First-principles data

Task: estimate the DFT (r2SCAN) result for K on Zn's site in zinc-blende ZnSe (F-43m).
Answer: Bader charge of the K atom in charge state +1 0.79 e and Bader charge of the K atom in charge state -1 0.75 e